Computed values

| Crystal | Symmetry | System | Method | Remark | Energy of formation [eV per atom] | experiment |
|---|---|---|---|---|---|---|
| BaLa2Cu2O6 | I4/mmm | - | PBE+D3 | - | -2.26 | - |
| Hg<sub>3</sub>NF<sub>3</sub> | Pm-3m, cubic | - | LDA | - | -0.68 | - |
| HfSiC<sub>2</sub> | P6<sub>3</sub>mc, hexagonal | - | PET-OMat-S (machine-learned potential) | - | -0.07 | - |
| InGa<sub>2</sub>N<sub>2</sub>Sb | P3m1, trigonal | - | LDA | - | -0.15 | - |
| CdMg4S4Te | R3m | - | MACE-MPA-0 (machine-learned potential) | - | -1.12 | - |
| Al<sub>2</sub>ScLaO<sub>6</sub> | R32, rhombohedral | - | AM05 | doubtful: it includes the strain energy of another functional's geometry | -3.26 | - |
| ZnSnSeTe | R3m, rhombohedral | - | rev-vdW-DF2 | - | -0.32 | - |
| PbSn4S5 | I4/mmm | - | revPBE | doubtful: it includes the strain energy of another functional's geometry | -0.37 | - |
| ordered Mg<sub>0.75</sub>Hg<sub>0.25</sub>Te | R3m, rhombohedral | - | rev-vdW-DF2 | - | -0.67 | - |
| ordered Cd<sub>0.25</sub>Zn<sub>0.75</sub>Te | P-43m, cubic | - | MACE-MPA-0 (machine-learned potential) | - | -0.49 | - |
| manganese copper nitride (Mn<sub>3</sub>CuN) | P-4m2, tetragonal | - | r²SCAN | doubtful: it includes the strain energy of another functional's geometry | -0.32 | - |
| GdCo2Ge | Pnma | - | PBE+U | - | -0.34 | - |
| HfSiN<sub>2</sub>O | P2<sub>1</sub>, monoclinic | - | r²SCAN | - | -1.99 | - |
| CuPt-type GaSb<sub>0.5</sub>As<sub>0.5</sub> | - | - | LAK | doubtful: it includes the strain energy of another functional's geometry | -0.35 | - |
| CoAgSn8 | C222 | - | SevenNet-l3i5 (machine-learned potential) | - | -0.05 | - |
| fluorite TiO2 | Fm-3m | - | GGA-PBEsol | - | -2.90 | TiO2 (phase not stated): formation enthalpy -944.7 kJ/mol, or -3.264 eV/atom (298 K) |
| Sn3Ge4Te7 | C2/m | - | GGA-PBE | - | -0.16 | - |
| ScYLa<sub>2</sub>O<sub>6</sub> | Amm2, orthorhombic | - | GGA-PBE | doubtful: it includes the strain energy of another functional's geometry | -3.43 | - |
| WZ indium monophosphide | - | - | LAK | - | -0.47 | InP (F-43m): formation enthalpy -88.7 kJ/mol (298 K) |
| CaCdZn6S8 | P-42m | - | PBE+D3(BJ) | - | -0.96 | - |
| Y2Se2HI | Pmm2 | - | GGA-PBE | doubtful: it includes the strain energy of another functional's geometry | -1.49 | - |
| HoNi4Si2 | Pnnm | - | GGA-PBE | - | -0.62 | - |
| ZrNbPb<sub>2</sub>O<sub>6</sub> | P4/mmm, tetragonal | - | rVV10 | doubtful: it includes the strain energy of another functional's geometry | -2.43 | - |
| indium aluminum gallium oxide (In2AlGaO6) | No. 146 | - | revPBE | doubtful: it includes the strain energy of another functional's geometry | -1.78 | - |
| GeSb2Te4 | R-3m | - | LDA | doubtful: it includes the strain energy of another functional's geometry | 0.00 | formation enthalpy -79.14 kJ/mol, or -0.1172 eV/atom (layered tetradymite-like, 298 K, silver-saturated, extrapolated from 455-505 K, EMF of galvanic cells) |
| NbBiSr<sub>2</sub>Te<sub>6</sub> | P-3m1, trigonal | - | MACE-MPA-0 (machine-learned potential) | - | -0.65 | - |
| Y2InGaSe6 | P-6m2 | - | GGA-PBEsol | - | -1.05 | - |
| GeSiO<sub>3</sub> | Amm2, orthorhombic | - | r²SCAN | - | -2.02 | - |
| In2GeSiO7 | Cm | - | SevenNet-0+D3(BJ) (machine-learned potential) | - | -2.04 | - |
| Al<sub>2</sub>LuLaO<sub>6</sub> | Pmma, orthorhombic | Pmma ordering, 67% unlike pairs | GGA-PBE | - | -3.25 | - |
| Ta<sub>3</sub>Se<sub>4</sub> | C2/m, monoclinic | - | GGA-PBE | - | -0.64 | - |
| SnBi<sub>2</sub>NiO<sub>6</sub> | R3, rhombohedral | - | GGA-PBEsol | - | -1.24 | - |